* 4H-SiC (P63mc), Be on C's site, 4H polytype, charge -2, on the C site with 4 Si at 1.89 Å, atom: Be with 4 Si at 1.95 Å, part of the defect: r2SCAN ΔSCF (remark: such values missed their lab check, which had only other elements; metastable, as the same atoms form a lower defect; functionals differ on Be's initial-state shifts) Be 1s initial-state CLS vs. Be_Si (q = -2) -3.43 eV, final-state contribution to the Be 1s core-level shift relative to Be on the Si site in charge state -2 -0.74 eV
* monoclinic HfO2 (P21/c), Be on Hf's site, charge 0, atom: Be with 3 O at 1.54 to 1.62 Å and 1 Hf at 2.78 Å, part of the defect: r2SCAN ΔSCF (remark: such values missed their lab check, which had only other elements; metastable, as the same atoms form a lower defect; functionals differ on Be's initial-state shifts) Be 1s initial-state CLS vs. Be_Hf (q = -2) 0.84 eV, final-state contribution to the Be 1s core-level shift relative to Be on the Hf site in charge state -2 0.02 eV